Calculated properties

r2SCAN with a full core hole run on amorphous InGaZnO_x (In/Ga/Zn molar ratio 5/1/6), O atom (neighbours Zn at 1.98 Å (which has 4 O), In at 2.03 Å (4 O), In at 2.31 Å (7 O), In at 2.35 Å (6 O)), defect-free quenched configuration #2, spectral broadening 1 eV, measured ZnO peak used as the energy calibration standard (remark: such values missed their lab check; a learned potential made the glass) finished: onset of the O K-edge absorption (where the cross-section reaches 0.25 Mb) = 530.72 eV, centroid of the O K-edge absorption (over 528 to 548 eV) = 538.59 eV, peak energy of the O K-edge absorption (1st of 3 peaks) = 533.2 eV, peak energy of the O K-edge absorption (2nd of 3 peaks) = 538.4 eV, peak energy of the O K-edge absorption (3rd of 3 peaks) = 546.1 eV